Formula & Functional & Remark & Dominant Raman peak frequency from the HSE06 hybrid functional [cm-1] \\
\hline
orthorhombic CuSrO2 & DFT-HSE06 & with a line 79% as strong at 533 cm⁻¹ & 560 \\